First-principles data

| Formula | Symmetry | System | Functional | Remark | Result | experimental value |
|---|---|---|---|---|---|---|
| Y2ScInN4 | R3m | +0.5% biaxial strain in the (11-20) plane | PET-OMat-S (machine-learned potential) | - | atomic volume 13.6 Å³/atom | - |
| trigonal MoVS2Te2 | P3m1 | - | HSE06 | - | computed energy gap 0.00 eV | - |
| TaMoS2Se2 | - | sheet | PBEsol | - | DOS near EF (about ±0.2 eV) 0.514 states/eV per atom | - |
| hexagonal germania | - | [11-20] axis strained uniaxially by +0.75% | PBE | - | E(ε) − E(0) 0.102 meV/atom; tension-positive uniaxial stress 0.374 GPa | - |
| orthorhombic NiAs (nickel arsenide) | Cmc21 | - | PBE | doubtful: it includes the strain energy of another functional's geometry | enthalpy of formation -0.24 eV atom⁻¹ | NiAs (hexagonal, P63/mmc): formation enthalpy = -72 kJ/mol (298 K) |
| γ′-Cu3Al | - | +1% biaxial strain parallel to (010) | PBEsol | - | DOS near EF (about ±0.2 eV) 0.327 states/eV per atom | - |
| monoclinic Cu2InAlO4 | C2/m | [100] axis strained uniaxially by -0.5% | PBEsol | - | maximum distance from Al to its first-shell neighbors 1.971 angstrom | - |
| hexagonal zinc selenide | - | +0.75% biaxial strain parallel to (0001) | PBEsol | - | harmonic mean of the directional hole effective masses 0.238 m_e; E(ε) − E(0) 0.876 meV/atom; half-trace of the in-plane stress tensor (compression negative) 0.970 GPa | unstrained ZnSe (zincblende, F-43m): hole mass = 0.6 m_e (300 K) |